DFT results

Task: estimate the transition-state theory on r²SCAN+rVV10 (no better than guessing on published processes) result for the initial uptake of tetrakis(dimethylamido)hafnium with no inhibitor on bare Ru(0001) vs. a-HfO2 (6.7 OH/nm²) (precursor at 10 Pa) (remark: this method missed its lab check on sticking probabilities; first steps on ideal surfaces, not a film's selectivity; one patch of a glass that a learned potential made; this approach missed its lab check on selectivity; uptake on Ru(0001) may be too high).
Answer: log10 of the uptake rate ratio of Ru(0001) to HfO2 at 150 °C 0.0, log10 of the uptake rate ratio of Ru(0001) to HfO2 at 250 °C 0.0 and log10 of the uptake rate ratio of Ru(0001) to HfO2 at 350 °C 0.0